DFT results

Compound; Symmetry; Method; Bulk modulus [GPa]
Ru4PdGa5; P4/mmm, no. 123; DFT-HSE06; 210